First-principles data

BaSi2 [P4332], Sr-on-Ba substitution, site fraction 1/16; DFT-PBEsol; ΔE_sub: 0.07 eV
KLiPdCl6 [P312], F substituting for Cl, 1 in 36; DFT-r2SCAN (remark: doubtful: the cell isn't fully relaxed); ΔE_sub: -1.51 eV
RuO2 [Pa-3], Au substituting for Ru, 1 in 16; DFT-r2SCAN; ΔE_sub: 3.69 eV
CaGe2 [P-3m1], Sr-on-Ca substitution (7-fold site), site fraction 1/12; DFT-PBEsol; ΔE_sub: 0.05 eV
Ga2AlBP4 [P3m1], Si substituting for P (next to 1 Al and 3 Ga), 1 in 16; DFT-r2SCAN; ΔE_sub: 2.05 eV
monoclinic InVO4 [C2/m], Au substituting for In (site 1 of 2), 1 in 4; DFT-HSE06; ΔE_sub: 6.12 eV
ordered In0.75Ga0.25P [P-4m2], Ge-on-Ga substitution, site fraction 1/4; DFT-r2SCAN (remark: doubtful); ΔE_sub: 1.54 eV
chalcopyrite AgInTe2, Cd-on-Ag substitution, site fraction 1/8; DFT-HSE06 (remark: doubtful: it includes the strain energy of another functional's geometry); ΔE_sub: 0.53 eV
Nb4VC2N3 [P3m1], Co substituting for V, 1 in 4; MACE-MPA-0 (machine-learned potential); ΔE_sub: 2.04 eV
La3Pt2CuIn3 [P31m], Sr-on-La substitution, site fraction 1/9; SevenNet-l3i5 (machine-learned potential); ΔE_sub: 0.63 eV
InGa5PAs5 [P2], Fe-on-Ga substitution (site 2 of 3), site fraction 1/10; PET-OMat-S (machine-learned potential); ΔE_sub: 1.63 eV
chalcopyrite CuGaS2, Pt-on-Ga substitution, site fraction 1/8; DFT-r2SCAN; ΔE_sub: 2.61 eV
In4NPAs2 [Pmm2], Sn-on-In substitution (next to 1 N), site fraction 1/16; DFT-r2SCAN; ΔE_sub: 0.65 eV
In5AlP4Sb2 [P1], Ge-on-P substitution (site 2 of 4), site fraction 1/8; PBEsol+D3 (remark: doubtful: it includes the strain energy of another functional's geometry); ΔE_sub: 1.13 eV
CdGa4P4S [Cm], Ge-on-Ga substitution (site 2 of 4), site fraction 1/12; MACE-MPA-0 (machine-learned potential); ΔE_sub: 0.99 eV
In4GaAl2N7 [Cm], Hg-on-In substitution (site 1 of 4), site fraction 1/8; DFT-r2SCAN; ΔE_sub: 3.63 eV